DFT results

At the HISS level, an interstitial H defect in the near-interface region of an amorphous Al2O3/bixbyite In2O3(001) stack (7.3 Å into the bixbyite In2O3 from interface 1, bonded to 1 O at charge +1, bonded to 2 In at charge -1, Fermi level at the VBM of bixbyite In2O3, against H2 molecules) (remark: one site in one model; its depth differs with its charge; not checked against measurements) shows an E_f (q = +1) of -3.31 eV. According to r2SCAN+rVV10, a Sc substitutional on As in diarsenic triselenide (As2Se3) [C2/m] (4i lattice site, nearest-neighbour shell of 6 Se atoms, mean separation 2.68 Å) (remark: this charge state isn't settled) has a scandium Bader net charge at a total defect charge of -2 of 1.73 e.